According to r²SCAN+rVV10, the (10-14) surface of La2Th3 (space group R-3m, rhombohedral) has a surface energy σ of 1.2 J/m^2.
At the r2SCAN level, the (100) surface of CrF7O2Tc2 (space group C2/c, monoclinic) (remark: may be polar) shows a surface energy σ of 1.0 J/m^2.
At the r2SCAN level, the (001) surface of strontium difluoride (SrF2) (space group Amm2, orthorhombic) shows a surface energy σ of 0.7 J/m^2. As measured, SrF2 (fluorite, Fm-3m) has a surface energy of 0.356 J/m² (controlled cleavage).
According to r2SCAN, the (01-16) surface of FeSb6Ti5 (space group P-3m1, trigonal) has a surface energy σ of 1.1 J/m^2.
According to r2SCAN, the (111) surface of C2MnV3 (space group Pc, monoclinic) has a surface energy σ of 2.7 J/m^2.
At the r2SCAN level, the (421) surface of O6TiZr2 (space group C2/c, monoclinic) shows a surface energy σ of 0.9 J/m^2.
According to r²SCAN+rVV10, the (001) surface of BiMgNaSeSr (space group P4/nmm, tetragonal) has a surface energy σ of 0.4 J/m^2.
At the r²SCAN+rVV10 level, the (120) surface of AgHg2InTe4 (space group Pmn21, orthorhombic) (remark: perhaps lowered by a distortion) shows a surface energy σ of 0.3 J/m^2.
At the r2SCAN level, the (101) surface of Zn2GaMoN4 (space group Pmn21) shows a surface energy σ of 0.9 J/m^2.
At the r2SCAN level, the (10-13) surface of ScW2Re2C4 (space group P63mc) shows a surface energy σ of 2.7 J/m^2.
According to r²SCAN+rVV10, the (100) surface of Cs4SnTe4 (space group P-43m, cubic) has a surface energy σ of 0.1 J/m^2.
At the r2SCAN level, the (10-2) surface of GSO (gadolinium orthosilicate) shows a surface energy σ of 0.9 J/m^2.
At the r2SCAN level, the (11-20) surface of BiHfIrPt3Sb3Sc3 (space group R3m, rhombohedral) shows a surface energy σ of 1.6 J/m^2.
According to r2SCAN, the (110) surface of NbO(PO4) (space group Cc) has a surface energy σ of 1.0 J/m^2.
At the r2SCAN level, the (311) surface of LiBeGe14Bi (space group F-43m) shows a surface energy σ of 0.9 J/m^2.
According to r2SCAN, the (221) surface of CuFe3LiSe4 (space group P-43m, cubic) has a surface energy σ of 0.4 J/m^2.
At the r2SCAN level, the (211) surface of Cr3Si-type Nb3Si shows a surface energy σ of 2.1 J/m^2.
At the PBEsol level, the (101) surface of Co9LaSi4 (space group I4/mcm, tetragonal) shows a surface energy σ of 2.5 J/m^2.
At the r2SCAN level, the (131) surface of O6Sr3V (space group Cmc21, orthorhombic) (remark: may be polar) shows a surface energy σ of 0.6 J/m^2.
At the r2SCAN level, the (101) surface of AlCuHg2S4 (space group I-4, tetragonal) (remark: perhaps lowered by a distortion) shows a surface energy σ of 0.5 J/m^2.
According to r²SCAN+U, the (021) surface of LiFeP2O7 (space group C2) (remark: may be polar) has a surface energy σ of 1.0 J/m^2.
According to r2SCAN, the (11-1) surface of tellurium(VI) oxide (TeO3) (space group C2/c, monoclinic) has a surface energy σ of 0.6 J/m^2.
According to r2SCAN, the (100) surface of yttrium vanadate (YVO4) (space group P4/nbm, tetragonal) has a surface energy σ of 0.6 J/m^2.
According to r²SCAN+rVV10, the (211) surface of Cu3Ga3In2P2S6 (space group I-43m, cubic) has a surface energy σ of 1.0 J/m^2.
At the r2SCAN level, the (116) surface of IrMn2 (space group I41/amd, tetragonal) shows a surface energy σ of 2.0 J/m^2.
At the r2SCAN level, the (001) surface of InVO4 (space group I41/a) shows a surface energy σ of 0.6 J/m^2.
According to r2SCAN, the (111) surface of NaSrP (space group Pnma) has a surface energy σ of 0.7 J/m^2.
At the r2SCAN level, the (001) surface of Al10Co3Fe7 (space group P2/m, monoclinic) shows a surface energy σ of 2.3 J/m^2.
At the r2SCAN level, the (021) surface of MnO8Tc3 (space group P2, monoclinic) shows a surface energy σ of 1.5 J/m^2.
At the r²SCAN+D4 level, the (01-12) surface of rhombohedral elemental antimony (space group R-3m, rhombohedral) shows a surface energy σ of 0.4 J/m^2.
At the r2SCAN level, the (102) surface of Cr2FeP3 (space group P21/c, monoclinic) shows a surface energy σ of 1.8 J/m^2.
At the r²SCAN+rVV10 level, the (100) surface of S2Sb2Te (space group P2/c, monoclinic) shows a surface energy σ of 0.2 J/m^2.